[AM05] β-Mg2SiO4, Bi_{Si} defect, 1 of 4 replaced: M_tot per cell = 0.925 μB, maximum spin magnetic moment on a single atom = 0.211 μB